| crystal | symmetry | case | functional | remark | result |
|---|---|---|---|---|---|
| rhombohedral HfZrO<sub>4</sub> | R-3m | - | revTPSS | doubtful: it includes the strain energy of another functional's geometry | ΔE<sub>f</sub> -3.46 eV/atom |
| orthorhombic La<sub>3</sub>Sc | Imm2 | uniaxial strain ∥ [010]: -1.2% | DFT (r2SCAN) | - | d<sub>max</sub> from Sc to its first coordination shell 3.764 Å; average Poisson strain 0.350 % |
| orthorhombic WMo<sub>6</sub> | Fmmm | biaxial ε<sub>∥</sub> = +1.5%, (001) plane | DFT (PBEsol) | - | volume 15.7 A^3/atom |
| rhombohedral CdZn<sub>3</sub>S<sub>2</sub>Se<sub>2</sub> | R3m | biaxial ε<sub>∥</sub> = +2.4%, (11-20) plane | DFT (r2SCAN) | - | volume 23.2 A^3/atom |
| PbZnSe<sub>2</sub> | - | freestanding sheet | DFT (PBE) | - | min. optical phonon freq. at Γ (imag. as negative) 15.66 cm⁻¹ |
| monoclinic PdNi<sub>3</sub>Si<sub>4</sub> | Pm | - | DFT (PBE) | - | ΔE<sub>f</sub> -0.49 eV/atom |
| cubic Se | Pm-3m | - | DFT (PBEsol) | - | near-Fermi-level density of states (DOS, window half-width ≈ 0.2 eV) 0.473 states/eV per atom; mean Fermi speed 16.54 10⁵ m/s |
| Cr4S3Se3 | R3 | +1.6% uniaxial strain along [0001], other dimensions held | DFT (r2SCAN) | - | net magnetization 0.00 Bohr magnetons per atom |